DFT results

Within r2SCAN+rVV10, a Rh-for-Si substitution (Rh_Si) (site 2 of 2) in SiSe2 [P21/c, no. 14] (substituted fraction x = 1/8) (remark: doubtful: it includes the strain energy of another functional's geometry) is found to have an energy of substitution of 1.88 eV.

A (110)-oriented surface of AgAsO3 [C2/m, no. 12] (4.1-Å-thick slab) was studied in TASK, where its ionisation energy equals 6.19 eV.

SnTiCo2O6 [R3, no. 146] was studied in r²SCAN, where its largest on-site spin moment equals 2.681 μB and its formation energy referenced to the R-3 phases of CoTiO3 and CoSnO3 equals 25.80 meV per atom.

A (10-11)-oriented surface of NbLi2F6 [P-31m, no. 162] (12.5-Å-thick slab) was studied in SOGGA, where its DOS within ~0.2 eV of EF equals 1.315 states/eV per atom.

A neutral Te vacancy (site 2 of 6) in a sheet of InGa2Te3 (36-atom cell) was studied in HSE03 (remark: doubtful), where its conduction band minimum below the vacuum level equals 3.65 eV.

Within HSE, a neutral Pd vacancy in ScPdCu [Cmcm] (36-atom cell) is found to have a DOS within ~0.4 eV of EF of 0.528 states/eV per atom.

A sheet of As2Se3 was studied in rSCAN, where its ionisation energy equals 5.28 eV.

Within SevenNet-l3i5 (machine-learned potential), P substituting for S (site 1 of 3) in Pb2SSe [Pm] (1 in 12) is found to have an energy of substitution of 1.21 eV.

A (11-20)-oriented surface of Ge2HfTiO6 [R3m, no. 160] (5.6-Å-thick slab) was studied in GGA-PBEsol, where its γ_surf equals 0.54 J m⁻².

Within r²SCAN, a neutral Nb vacancy (V_Nb) in Cr3Si-type Nb3Sb (32-atom simulation cell) is found to have a DOS within ~0.4 eV of EF of 0.632 states/eV per atom.

A Ta-for-Sn substitution (Ta_Sn) in chalcopyrite-type SnZnP2 (substituted fraction x = 1/8) was studied in M06-2X, where its calculated highest occupied to lowest unoccupied eigenvalue gap equals 3.067 eV, its M_tot per cell equals 1 μB and its largest on-site spin moment equals 0.692 μB.

Hg2CdMgSe4 [I-42m, no. 121] was studied in r²SCAN, where its a-axis lattice constant equals 6.129 Å and its lattice constant c equals 12.14 Å.

CuAg9 [P4/m, no. 83] was studied in DFT-LDA, where its DOS within ~0.2 eV of EF equals 0.264 states/eV per atom.

InPd4Bi3 [Imm2] was studied in PET-MAD-S 1.6 (machine-learned potential), where its polycrystalline shear modulus in the Voigt-Reuss-Hill approximation equals 19.86 GPa, its Young's modulus (Voigt–Reuss–Hill average) equals 55.48 GPa, its largest normal-mode wavenumber at the simulation cell's Brillouin-zone center equals 177.1 cm^-1, its Poisson's ratio (Voigt–Reuss–Hill average) equals 0.397, its polycrystalline longitudinal sound velocity equals 3.247 km/s and its polycrystalline shear wave velocity equals 1.344 km/s.

Within r²SCAN, a (100)-oriented surface of CdBa2Sb2 [Cmc21, no. 36] (7.3-Å-thick slab) is found to have an ionisation energy of 3.62 eV.

Within optB86b-vdW, a sheet of YbOBr [P4/nmm, no. 129] (number of layers: 2) is found to have an energy of cleavage of 0.32 J m⁻².